Simulation summary

With DFT-PBEsol, we obtain for a Ti vacancy in a stack of amorphous HfO2 between TiN(001) electrodes with 5.2 more O per nm² (in the electrode's outer plane at interface 1, at a site bonded to 5 N + 1 O, 8.6×10¹³ per cm²) (remark: one site in one model; includes another atom's leaving its site; only its sign was checked against measurements) a shift of the electron barrier (positive if the effective work function rises) of 0.01 eV.